Simulation summary

DFT-r2SCAN predicts that lanthanum copper zinc silicide (La2CuZn4Si3) (space group P-4m2) has an occupation n_5d per La atom of 2.6, an occupied La 5d band center relative to the Fermi level of -2.79 eV, an occupation n_4f per La atom of 0.2, an occupied La 4f band center relative to the Fermi level of -1.99 eV, an occupation n_3d per Cu atom of 9.8 and an occupied Cu 3d band center relative to the Fermi level of -3.05 eV.
DFT-HSE06 gives gold vanadium selenide (Au3VSe4) (space group P-43m) a calculated lowest direct bandgap of 1.59 eV, a calculated band-gap energy (incl. SOC) of 1.40 eV and a calculated smallest same-k valence-to-conduction gap with SOC of 1.61 eV.